Ga5P3As2 (R3m); DFT (PBE); hole effective mass (harmonic mean over directions): 0.136 m_0
NaLiY2Se4 (Cm, monoclinic), lattice parameters set to NaLiY2S4 values; DFT (PBEsol); hole effective mass (harmonic mean over directions): 0.359 m_0
Al3PAs2 (I-4m2, tetragonal); DFT-LDA; hole effective mass (harmonic mean over directions): 0.273 m_0; polycrystalline shear modulus in the Voigt-Reuss-Hill approximation: 44.94 GPa; Young's modulus (Voigt–Reuss–Hill average): 113.3 GPa; elastic modulus C11: 148.0 GPa; elastic modulus C12: 30.97 GPa
Ge2OF5 (C2/m, monoclinic); DFT (PBE) (remark: doubtful); hole effective mass (harmonic mean over directions): 2.184 m_0